r2SCAN predicts that Zn2Mg2S3Se(11-20) surface (space group P3m1) (9.8 Å thick) has an electron affinity of 3.08 eV.